Calculated properties

According to hybrid DFT (HSE06), MnIrO4 (space group Cmmm) has a calculated spin-resolved band gap (one channel) of 2.53 eV.